## 4H-silicon carbide (P6₃mc), nearest-neighbor Hᵢ–S_C pair, 4H, q = +1, Cs symmetry
PBEsol at r2SCAN's lattice results
bond length H-Si (the shortest at the defect): 1.528 Å